{"compound": "hexagonal MgCo6Ge3Si3", "space_group": "P-6m2", "system": "at 3 GPa", "method": "DFT (PBE)", "change in volume [%]": -1.655}
{"compound": "α-GeTe", "space_group": "R3m", "system": "at 4.5 GPa", "method": "r2SCAN meta-GGA", "change in volume [%]": -9.851}
{"compound": "Ca2NbSnO6", "space_group": "I4/m", "system": "at 7.5 GPa", "method": "r2SCAN meta-GGA", "change in volume [%]": -4.445}
{"compound": "tetragonal PtNi3Ge4", "space_group": "P4/mmm", "system": "at 15 GPa", "method": "DFT (PBEsol)", "change in volume [%]": -7.646}
{"compound": "rhombohedral GeSi5N8", "space_group": "R-3m", "system": "at 9 GPa", "method": "DFT (PBEsol)", "change in volume [%]": -2.799}
{"compound": "rhombohedral Li2TaNbO6", "space_group": "R-3", "system": "at 6 GPa", "method": "DFT (PBEsol)", "change in volume [%]": -3.699}
{"compound": "trigonal PbSi7C8", "space_group": "P3m1", "system": "at 5 GPa", "method": "DFT (PBEsol)", "change in volume [%]": -2.355}
{"compound": "tetragonal ZrAgZnC2", "space_group": "I-4m2", "system": "at 3 GPa", "method": "DFT (PBE)", "change in volume [%]": -3.011}